Calculated properties

Within PBE, Ti3IrN in I4/mcm is found to have a density ρ of 8.50 g/cm3, an energy above the convex hull of competing phases of -25 meV atom⁻¹, a cohesion energy of 6.86 eV/atom and a D(EF) of 0.44 per eV per atom. Within r²SCAN+D4, NeAs2 in P63/mmc is found to have a density ρ of 3.50 g/cm3 and an energy above the convex hull of competing phases of 38 meV atom⁻¹. Within r²SCAN+rVV10, NaAgO2 in Pnma is found to have a density ρ of 5.35 g/cm3, an energy above the convex hull of competing phases of 76 meV atom⁻¹ and a cohesion energy of 3.27 eV/atom. Within PBEsol, PbBeGeO4 in I-4 is found to have a density ρ of 6.22 g/cm3. RbSc(SeO3)2 in P63mc was studied in r²SCAN, where its density ρ equals 3.81 g/cm3, its energy above the convex hull of competing phases equals -55 meV atom⁻¹ and its cohesion energy equals 4.58 eV/atom. Within r²SCAN+rVV10, VO2(ClO2) in P21 is found to have a density ρ of 3.16 g/cm3, an energy above the convex hull of competing phases of 200 meV atom⁻¹ and a cohesion energy of 4.25 eV/atom. Within r²SCAN+rVV10, Li6Mg5In4Cl20 in P21/c is found to have a density ρ of 2.97 g/cm3, an energy above the convex hull of competing phases of 23 meV atom⁻¹ and a cohesion energy of 3.48 eV/atom. Within r²SCAN+rVV10, Ag2PbMgSe4 in I-4 is found to have a density ρ of 5.71 g/cm3, an energy above the convex hull of competing phases of 126 meV atom⁻¹ and a cohesion energy of 3.22 eV/atom.